DFT results

| crystal | system | theory | remark | activation barrier from the adsorbed state [eV] | apparent activation energy relative to the separated reactants [eV] |
|---|---|---|---|---|---|
| methylated amorphous SiO2 with 2.8 × 10¹⁴ Si-CH3/cm² and 1.4 × 10¹⁴ OH/cm² (SiOCH model) | reaction O-H* + Si2Cl6 → O-SiCl3* + SiHCl3, 1.45 nm² supercell | optB88-vdW//r2SCAN+rVV10 | r2SCAN+rVV10 missed its lab check on barriers; one patch of a glass that a learned potential made; the slab may have a lower form | 1.54 | 0.80 |